1. Rb2InH5 in I4mm: DFT-LDA calculated lowest direct bandgap 1.269 eV